| formula | symmetry | method | net magnetization [μ_B/atom] |
|---|---|---|---|
| NaRh4Ga2Bi2 | No. 123 | r2SCAN | 0.00 |